titanium vanadium carbide TiV2C2, thin (11-20)-oriented layer, film thickness ~7 Å, plane indexed on the ordered lattice by r²SCAN -> density of states within about 0.2 eV of the Fermi level 0.628 states/eV per atom
IrZn8 (I4/mmm), (100) surface, 16.3 Å film by vdW-DF-cx -> density of states within about 0.2 eV of the Fermi level 0.325 states/eV per atom